Formula & Space group & Case & Functional & Density of states N(E) averaged over approximately E$_F$ ± 0.4 eV [states/eV per atom] \\
\hline
zirconium disilicide & C2/c, No. 15 & - & r²SCAN+rVV10+SOC & 0.254 \\
Pd$_6$YCa & P-6m2, No. 187 & V$_{\mathrm{Pd}}^{0}$ center (site 1 of 2), supercell size: 24 atoms & r²SCAN & 0.556 \\